DFT results

Calculations on monoclinic Hg₃Se₄Tl₂ (space group C2/c, monoclinic) (gap: HSE06, wavelength: 589, thickness: 500) with PBE with spin-orbit coupling, by independent particles and with the shift to HSE06's gap, where absorption reaches 1 per μm (remark: by direct transitions alone, 0.28 eV above the indirect gap) yield a photon energy at which the absorption coefficient reaches 1 μm⁻¹ with spin-orbit coupling of 2.03 eV.